Computed values

Q: What does DFT (r2SCAN) give for an O atom (neighbours Ga at 1.94 Å (which has 3 O), In at 2.11 Å (5 O), In at 2.20 Å (5 O), In at 2.28 Å (6 O); 3.57 Å from the defect) at an O vacancy holding one H (charge 0; as H on metal; the missing O was bonded to 2 In and 1 Ga; nearest metals Ga at 1.9 Å, In at 2.3 Å, Zn at 2.7 Å, In at 2.7 Å and In at 3.6 Å) in melt-quenched amorphous InGaZnO4 (quench rate 270 K/ps) (remark: not checked against measurements; a learned potential made the glass; it may ionize in a larger cell; this form is never the stable one in HSE06)?
A: The isotropic ¹⁷O hyperfine constant a_iso is -79.1 MHz, the principal value of A(¹⁷O) with the smallest magnitude is -70.2 MHz, the ¹⁷O HFC tensor principal value of intermediate magnitude is -70.4 MHz and the largest-magnitude principal value of the ¹⁷O hyperfine tensor is -96.7 MHz.

Q: What does LAK on r2SCAN geometries give for an O atom (neighbours Ga at 1.83 Å (which has 4 O), Ga at 1.85 Å (3 O), Ga at 2.02 Å (5 O); 3.01 Å from the defect) at an O vacancy (charge +1; the missing O was bonded to 3 Ga; nearest metals Ga at 1.9 Å, Ga at 2.0 Å, Ga at 2.4 Å, Ga at 2.9 Å and In at 3.7 Å) in amorphous In-Ga oxide (In:Ga = 1:5) (remark: not checked against measurements; a learned potential made the glass; this form is never the stable one in HSE06)?
A: The isotropic ¹⁷O hyperfine constant a_iso is -32.5 MHz, the principal value of A(¹⁷O) with the smallest magnitude is -23.3 MHz, the ¹⁷O HFC tensor principal value of intermediate magnitude is -23.5 MHz and the largest-magnitude principal value of the ¹⁷O hyperfine tensor is -50.6 MHz.

Q: What does LAK on r2SCAN geometries give for an O atom (neighbours Ga at 1.85 Å (which has 3 O), In at 2.15 Å (5 O), In at 2.32 Å (5 O), In at 2.34 Å (5 O); 2.86 Å from the defect) at an O vacancy holding one H (charge 0; as H on metal; the missing O was bonded to 2 In and 2 Zn; nearest metals Zn at 1.8 Å, In at 2.1 Å, Zn at 2.5 Å, In at 2.5 Å and Zn at 3.7 Å) in amorphous InGaZnO_x (In/Ga/Zn molar ratio 3/1/1) (remark: not checked against measurements; a learned potential made the glass; it may ionize in a larger cell; this form is never the stable one in HSE06)?
A: The isotropic ¹⁷O hyperfine constant a_iso is -63.9 MHz, the principal value of A(¹⁷O) with the smallest magnitude is -55.1 MHz, the ¹⁷O HFC tensor principal value of intermediate magnitude is -55.3 MHz and the largest-magnitude principal value of the ¹⁷O hyperfine tensor is -81.3 MHz.

Q: What does DFT (r2SCAN) give for an O atom (neighbours Ga at 1.84 Å (which has 3 O), Ga at 1.94 Å (5 O), Zn at 2.12 Å (4 O); 2.99 Å from the defect) at an O vacancy (charge +1; the missing O was bonded to 3 Ga and 1 Zn; nearest metals Ga at 1.7 Å, Ga at 1.9 Å, Ga at 2.3 Å, Zn at 2.4 Å and Ga at 3.1 Å) in a-Ga-Zn-O (cation ratio Ga:Zn = 1:2) (remark: not checked against measurements; a learned potential made the glass; this form is never the stable one in HSE06)?
A: The isotropic ¹⁷O hyperfine constant a_iso is -24.3 MHz, the principal value of A(¹⁷O) with the smallest magnitude is -13.4 MHz, the ¹⁷O HFC tensor principal value of intermediate magnitude is -13.9 MHz and the largest-magnitude principal value of the ¹⁷O hyperfine tensor is -45.8 MHz.

Q: What does DFT (r2SCAN) give for an O atom (neighbours Ga at 1.83 Å (which has 3 O), Zn at 1.96 Å (4 O), In at 2.12 Å (5 O); 3.17 Å from the defect) at an O vacancy holding one H (charge 0; as H on metal; the missing O was bonded to 2 Ga and 1 Zn; nearest metals Ga at 1.7 Å, Zn at 1.9 Å, Ga at 2.3 Å, Zn at 3.0 Å and In at 3.4 Å) in amorphous In-Ga-Zn oxide (In:Ga:Zn = 2:1:2) (remark: not checked against measurements; a learned potential made the glass; it may ionize in a larger cell; this form is never the stable one in HSE06)?
A: The isotropic ¹⁷O hyperfine constant a_iso is -64.5 MHz, the principal value of A(¹⁷O) with the smallest magnitude is -55.2 MHz, the ¹⁷O HFC tensor principal value of intermediate magnitude is -56.1 MHz and the largest-magnitude principal value of the ¹⁷O hyperfine tensor is -82.2 MHz.